Simulation summary

Q: What does transition-state theory on r²SCAN+rVV10 give for methoxo(methyl)bis(methylcyclopentadienyl)hafnium adsorbed on a full inhibitor layer of butylphosphonic acid (bound by BuPO3H2 → PC4H10O3* + ½ H2; 5.4 per nm²), less one molecule per cell, on clean tungsten (110) surface (1.48 nm² slab cell, gas phase at 10 Pa) (remark: not checked against measurements; the reference layer relaxed to a lower form; with estimated vibrations)?
A: The log10(θ) at adsorption-desorption equilibrium for the intact molecule, 250 °C, reactions ignored is -9.6.

Task: estimate the transition-state theory on optB88-vdW//r²SCAN+rVV10 result for pentakis(dimethylamido)tantalum adsorbed on a full inhibitor layer of acetic acid (bound by AcOH → C2H3O2* + ½ H2; 6.7 per nm²) on bare Cu(111) (1.48 nm² cell, gas at 10 Pa) (remark: not checked against measurements; with estimated vibrations).
Answer: log10(θ) at adsorption-desorption equilibrium for the intact molecule, 250 °C, reactions ignored -9.2

Task: estimate the transition-state theory on r²SCAN+rVV10 result for benzotriazole adsorbed on amorphous HfO2 surface bearing 6.7 OH groups per nm² (1.19 nm² slab cell, gas phase at 10 Pa) (remark: not checked against measurements; one patch of a glass that a learned potential made).
Answer: log10(θ) at adsorption-desorption equilibrium for the intact molecule, 250 °C, reactions ignored -0.2

Q: What does transition-state theory on rev-vdW-DF2//r²SCAN+rVV10 give for bis(cyclopentadienyl)dihydridomolybdenum adsorbed on a full inhibitor layer of aniline (bound by aniline + OH* → C6H6N* + H2O; 4.5 per nm²), less one molecule per cell, on amorphous Al2O3 surface bearing 7.2 OH groups per nm² (1.11 nm² slab cell, gas phase at 10 Pa) (remark: not checked against measurements; one patch of a glass that a learned potential made; the slab has a lower form; with estimated vibrations)?
A: The log10(θ) at adsorption-desorption equilibrium for the intact molecule, 250 °C, reactions ignored is -8.4.

Task: estimate the transition-state theory on rev-vdW-DF2//r²SCAN+rVV10 result for pinacolborane adsorbed on methylated a-SiO2 (SiOCH model) with 2.8 Si-CH3 and 1.4 OH per nm² (1.45 nm² slab cell, gas phase at 10 Pa) (remark: not checked against measurements; one patch of a glass that a learned potential made; the slab may have a lower form).
Answer: log10(θ) at adsorption-desorption equilibrium for the intact molecule, 250 °C, reactions ignored -7.3

Task: estimate the transition-state theory on r²SCAN+rVV10 result for MoCl5 adsorbed on bare Mo(110) (1.12 nm² cell, gas at 10 Pa) (remark: a lower, reacted state exists).
Answer: log10(θ) at adsorption-desorption equilibrium for the intact molecule, 250 °C, reactions ignored 0.0

Task: estimate the transition-state theory on HSE06-D3(BJ)//r²SCAN+rVV10 result for tetrakis(dimethylamido)hafnium adsorbed on a full inhibitor layer of (dimethylamino)trimethylsilane (bound by SiMe3(NMe2) + H* → SiC3H9* + C2H7N; 3.9 per nm²), less one molecule per cell, on amorphous Ta2O5 surface bearing 4.7 OH groups per nm² (1.27 nm² slab cell, gas phase at 10 Pa) (remark: not checked against measurements; one patch of a glass that a learned potential made; the slab has a lower form; with estimated vibrations).
Answer: log10(θ) at adsorption-desorption equilibrium for the intact molecule, 250 °C, reactions ignored -9.4

Q: What does transition-state theory on HSE06-D3(BJ)//r²SCAN+rVV10 give for methoxo(methyl)bis(methylcyclopentadienyl)hafnium adsorbed on a-Si3N4 with 4.3 NH2/nm² and 4.3 NH/nm² (1.16 nm² slab cell, gas phase at 10 Pa) (remark: not checked against measurements; one patch of a glass that a learned potential made; the slab has a lower form)?
A: The log10(θ) at adsorption-desorption equilibrium for the intact molecule, 250 °C, reactions ignored is -5.1.

Task: estimate the transition-state theory on HSE06-D3(BJ)//r²SCAN+rVV10 result for Si2H6 adsorbed on bare Si0.5Ge0.5(100) slab whose surface dimers are buckled with p(2×2) periodicity (1.22 nm² slab cell, gas phase at 10 Pa) (remark: not checked against measurements; one random arrangement of the alloy).
Answer: log10(θ) at adsorption-desorption equilibrium for the intact molecule, 250 °C, reactions ignored -4.3

Task: estimate the transition-state theory on r²SCAN+rVV10 result for TiCl4 adsorbed on bare TiN(100) (1.16 nm² cell, gas at 10 Pa) (remark: not checked against measurements).
Answer: log10(θ) at adsorption-desorption equilibrium for the intact molecule, 250 °C, reactions ignored 0.0

Q: What does transition-state theory on ωB97M-V//r²SCAN+rVV10 give for (cyclopentadienyl)trimethoxohafnium adsorbed on Si(100)-2×1:H, with a single H on every dimer atom (1.18 nm² slab cell, gas phase at 10 Pa) (remark: not checked against measurements)?
A: The log10(θ) at adsorption-desorption equilibrium for the intact molecule, 250 °C, reactions ignored is -9.8.

Task: estimate the transition-state theory on rev-vdW-DF2//r²SCAN+rVV10 result for tricarbonyl(2,3-dimethylbutadiene)ruthenium adsorbed on a full inhibitor layer of pyridine (bound by pyridine → pyridine*; 2.5 per nm²) on clean ruthenium (0001) surface (1.57 nm² slab cell, gas phase at 10 Pa) (remark: not checked against measurements; it binds more strongly between the inhibitors; with estimated vibrations).
Answer: log10(θ) at adsorption-desorption equilibrium for the intact molecule, 250 °C, reactions ignored -9.5

Task: estimate the transition-state theory on rev-vdW-DF2//r²SCAN+rVV10 result for HfCl4 adsorbed on θ-TaN(0001), with a full layer of NH in the places of the next N (0.89 nm² slab cell, gas phase at 10 Pa) (remark: not checked against measurements; its electronic state is in doubt).
Answer: log10(θ) at adsorption-desorption equilibrium for the intact molecule, 250 °C, reactions ignored -3.3

Task: estimate the transition-state theory on rev-vdW-DF2//r²SCAN+rVV10 result for MoCl5 adsorbed on a full inhibitor layer of aniline (bound by aniline + OH* → C6H6N* + H2O; 2.7 per nm²), less one molecule per cell, on amorphous TiO2 surface bearing 4.1 OH groups per nm² (1.46 nm² slab cell, gas phase at 10 Pa) (remark: not checked against measurements; one patch of a glass that a learned potential made; with estimated vibrations).
Answer: log10(θ) at adsorption-desorption equilibrium for the intact molecule, 400 °C, reactions ignored -3.5

Task: estimate the transition-state theory on rev-vdW-DF2//r²SCAN+rVV10 result for bis(acetylacetonato)dioxomolybdenum adsorbed on AlN(0001), with NH2 on three in four of the top Al atoms and NH3 on the rest (1.00 nm² cell, gas at 10 Pa) (remark: not checked against measurements; crowded by its periodic images; the polar slab has an unscreened field).
Answer: log10(θ) at adsorption-desorption equilibrium for the intact molecule, 250 °C, reactions ignored -7.3

Task: estimate the transition-state theory on HSE06-D3(BJ)//r²SCAN+rVV10 result for tetrakis(ethylmethylamido)hafnium adsorbed on native cobalt oxide, modelled as wurtzite CoO(0001) with 5.7 bridging OH/nm² (1.40 nm² slab cell, gas phase at 10 Pa) (remark: not checked against measurements; includes a rearrangement of the surface).
Answer: log10(θ) at adsorption-desorption equilibrium for the intact molecule, 250 °C, reactions ignored -0.1

Task: estimate the transition-state theory on optB88-vdW//r²SCAN+rVV10 result for tricarbonyl(trimethylenemethane)ruthenium adsorbed on amorphous InGaZnO4 surface bearing 6.9 OH groups per nm² (1.16 nm² slab cell, gas phase at 10 Pa) (remark: not checked against measurements; one patch of a glass that a learned potential made; the slab has a lower form).
Answer: log10(θ) at adsorption-desorption equilibrium for the intact molecule, 250 °C, reactions ignored -4.9

Task: estimate the transition-state theory on r²SCAN+rVV10 result for MoO2Cl2 adsorbed on a full inhibitor layer of bis(dimethylamino)dimethylsilane (bound by SiMe2(NMe2)2 + 2 H* → SiC4H13N* + C2H7N; 2.0 per nm²) on amorphous WO3 with 4.1 OH per nm² (a model of tungsten's native oxide) (1.46 nm² cell, gas at 10 Pa) (remark: not checked against measurements; one patch of a glass that a learned potential made; other bonds change too; with estimated vibrations).
Answer: log10(θ) at adsorption-desorption equilibrium for the intact molecule, 400 °C, reactions ignored -7.3

Q: What does transition-state theory on r²SCAN+rVV10 give for H2 adsorbed on amorphous MoO3 with 4.1 OH per nm² (a model of molybdenum's native oxide), carrying the product of O-H* + MoO2Cl2 → O-MoO2Cl* + HCl (1.46 nm² cell, gas at 10 Pa) (remark: not checked against measurements; one patch of a glass that a learned potential made; the precursor's own reaction is doubtful)?
A: The log10(θ) at adsorption-desorption equilibrium for the intact molecule, 250 °C, reactions ignored is -6.9.